Computed values

1. GaAlSb2 [P-4m2, #115]: PBE ΘD (elastic) 264.2 K